Formula, Case, Method, Remark, Elastic constant C44 [GPa], Elastic constant C55 [GPa], Elastic constant C66 [GPa]
polar orthorhombic HfO2 (space group 29) with cation-site Y at 12.5% and compensating O vacancies on 3.12% of the O sublattice, "Hf28Y4O62 SQS (one configuration), (111) film, in-plane strain -2% biaxial, single domain, long axis labelled 1, polarization axis labelled 3 with its sense taken from the fluorite parent", PBEsol, not checked against measurements, 76, 72, 104
"Al,Y-codoped polar orthorhombic (Pca2_1) HfO2 with Al on 3.12% and Y on 3.12% of the cation sites and compensating vacancies on 1.56% of the O sites", "0 GPa, Hf30AlYO63 quasirandom supercell, single configuration, single domain, 1-axis on the long axis, 3-axis on the polarization vector as defined from cubic fluorite", LDA, not checked against measurements, 87, 87, 127
"HfO2 (polar orthorhombic, No. 29) doped with La and V on 6.25% and 6.25% of the cation sites respectively", "0 GPa, Hf28La2V2O64 quasirandom supercell, single configuration, single domain, 1-axis on the long axis, 3-axis on the polarization vector as defined from cubic fluorite", LDA, not checked against measurements, 74, 67, 96
"ZrO2 (polar orthorhombic, No. 29) doped with Sr and Ta on 6.25% and 12.5% of the cation sites respectively", "0 GPa, Zr26Ta4Sr2O64 quasirandom supercell, single configuration, single domain, 1-axis on the long axis, 3-axis on the polarization vector as defined from cubic fluorite", LDA, not checked against measurements, 77, 78, 109
polar orthorhombic HfO2 (space group 29) with cation-site Gd at 12.5% and compensating O vacancies on 3.12% of the O sublattice, "Hf28Gd4O62 SQS (one configuration), (111) film, in-plane strain 0% biaxial, single domain, long axis labelled 1, polarization axis labelled 3 with its sense taken from the fluorite parent", PBEsol, not checked against measurements, 74, 53, 99
polar orthorhombic (Pca21) ZrO2 with Nd on 6.25% of the cation sites and compensating vacancies on 1.56% of the O sites, "(001) film at 0% biaxial strain, one quasi-random Zr30Nd2O63 cell, single domain, axis 1 the long one and 3 along the polarization as counted from fluorite", r2SCAN+rVV10, not checked against measurements, 82, 76, 108
ZrO2 in the polar orthorhombic Pca2_1 structure with Mg replacing 3.12% of the cations and O vacancies on 1.56% (compensating) and 1.56% (uncompensated) of the O sites, "0 GPa, Zr31MgO62 quasirandom supercell, single configuration, single domain, 1-axis on the long axis, 3-axis on the polarization vector as defined from cubic fluorite", LDA, not checked against measurements, 77, 83, 115
polar orthorhombic (Pca21) Hf0.5Zr0.5O2 with Sc on 12.5% of the cation sites and W on 6.25% of the cation sites, "stress-free, one quasi-random Hf13Zr13Sc4W2O64 cell, single domain, axis 1 the long one and 3 along the polarization as counted from fluorite", PBEsol, not checked against measurements, 81, 76, 113
"Hf0.5Zr0.5O2 (polar orthorhombic, No. 29) doped with Y and Mo on 12.5% and 6.25% of the cation sites respectively", "0 GPa, Hf13Zr13Y4Mo2O64 quasirandom supercell, single configuration, single domain, 1-axis on the long axis, 3-axis on the polarization vector as defined from cubic fluorite", PBEsol, not checked against measurements, 76, 67, 104
"Hf0.5Zr0.5O2 (polar orthorhombic, No. 29) doped with Y and P on 6.25% and 6.25% of the cation sites respectively", "0 GPa, Hf14Zr14Y2P2O64 quasirandom supercell, single configuration, single domain, 1-axis on the long axis, 3-axis on the polarization vector as defined from cubic fluorite", r2SCAN+rVV10, not checked against measurements, 79, 68, 100
"HfO2 (polar orthorhombic, No. 29) doped with Mg and W on 6.25% and 6.25% of the cation sites respectively", "0 GPa, Hf28Mg2W2O64 quasirandom supercell, single configuration, single domain, 1-axis on the long axis, 3-axis on the polarization vector as defined from cubic fluorite", HSE06, not checked against measurements, 91, 76, 117
"Hf0.5Zr0.5O2 (polar orthorhombic, No. 29) doped with Sc and V on 9.38% and 9.38% of the cation sites respectively", "0 GPa, Hf13Zr13Sc3V3O64 quasirandom supercell, single configuration, single domain, 1-axis on the long axis, 3-axis on the polarization vector as defined from cubic fluorite", LDA, not checked against measurements, 78, 42, 100
polar orthorhombic Hf0.75Zr0.25O2 (space group 29) with cation-site Sc at 12.5% and compensating O vacancies on 3.12% of the O sublattice, "0 GPa, Hf21Zr7Sc4O62 quasirandom supercell, single configuration, single domain, 1-axis on the long axis, 3-axis on the polarization vector as defined from cubic fluorite", r2SCAN+rVV10, not checked against measurements, 71, 62, 95